Simulation summary

## SrYAgTe₂S (Cmcm, orthorhombic), at 600 kelvin
r2SCAN+rVV10 results
median heat-carrier MFP: 12 nm
v_median of heat-carrying phonons: 2.0 km s⁻¹
κ-weighted median phonon relaxation time: 5.8 ps

## perovskite neodymium orthochromite, at 300 kelvin
r2SCAN+U results
median heat-carrier MFP: 100 nm
v_median of heat-carrying phonons: 3.4 km s⁻¹
κ-weighted median phonon relaxation time: 26 ps

## PbCuAsO4 (P-1), at 600 K
r²SCAN results
median heat-carrier MFP: 9.6 nm
v_median of heat-carrying phonons: 1.7 km s⁻¹
κ-weighted median phonon relaxation time: 5.0 ps

## half-Heusler TiRhBi, at 300 kelvin
r²SCAN results
median heat-carrier MFP: 84 nm
v_median of heat-carrying phonons: 2.1 km s⁻¹
κ-weighted median phonon relaxation time: 36 ps

## ZnSnSbAs (Cc), at 600 K
r2SCAN+rVV10 results
median heat-carrier MFP: 110 nm
v_median of heat-carrying phonons: 2.1 km s⁻¹
κ-weighted median phonon relaxation time: 45 ps

## YMn2O5 (Pbam), at 300 K
r2SCAN+U results
median heat-carrier MFP: 67 nm
v_median of heat-carrying phonons: 3.8 km s⁻¹
κ-weighted median phonon relaxation time: 13 ps

## RbVO₂(IO₃)₂ (P1̄, triclinic), at 300 kelvin
r²SCAN results
median heat-carrier MFP: 5.9 nm
v_median of heat-carrying phonons: 1.6 km s⁻¹
κ-weighted median phonon relaxation time: 4.0 ps

## Cr₂(PO₄)(P₂O₇) (C2/c, monoclinic), at 300 kelvin
r2SCAN+U results
median heat-carrier MFP: 45 nm
v_median of heat-carrying phonons: 4.1 km s⁻¹
κ-weighted median phonon relaxation time: 10 ps

## Sr₅Ga₆O₁₄ (P2₁/c, monoclinic), at 600 kelvin
r²SCAN results
median heat-carrier MFP: 4.3 nm
v_median of heat-carrying phonons: 2.3 km s⁻¹
κ-weighted median phonon relaxation time: 1.6 ps

## SrCaZnF6 (P-31c), at 300 K
r²SCAN results
median heat-carrier MFP: 12 nm
v_median of heat-carrying phonons: 2.5 km s⁻¹
κ-weighted median phonon relaxation time: 4.1 ps

## Cr₂Al (I4/mmm, tetragonal), at 300 kelvin
r²SCAN results
median heat-carrier MFP: 59 nm
v_median of heat-carrying phonons: 3.6 km s⁻¹
κ-weighted median phonon relaxation time: 18 ps

## NiFeO₃ (R3, rhombohedral), at 300 kelvin
r2SCAN+U results
median heat-carrier MFP: 47 nm
v_median of heat-carrying phonons: 3.8 km s⁻¹
κ-weighted median phonon relaxation time: 11 ps

## Ca₃Se₂S (P3̄m1, trigonal), at 300 kelvin
r2SCAN+rVV10 results
median heat-carrier MFP: 32 nm
v_median of heat-carrying phonons: 2.5 km s⁻¹
κ-weighted median phonon relaxation time: 13 ps

## YWN₃ (Pm, monoclinic), at 600 kelvin
r²SCAN results
median heat-carrier MFP: 28 nm
v_median of heat-carrying phonons: 3.2 km s⁻¹
κ-weighted median phonon relaxation time: 7.9 ps

## MnGaTeO₆ (C2/c, monoclinic), at 300 kelvin
r2SCAN+U results
median heat-carrier MFP: 36 nm
v_median of heat-carrying phonons: 3.4 km s⁻¹
κ-weighted median phonon relaxation time: 10 ps

## La₃AgGeS₇ (P6₃, hexagonal), at 300 kelvin
r²SCAN results
median heat-carrier MFP: 27 nm
v_median of heat-carrying phonons: 2.3 km s⁻¹
κ-weighted median phonon relaxation time: 14 ps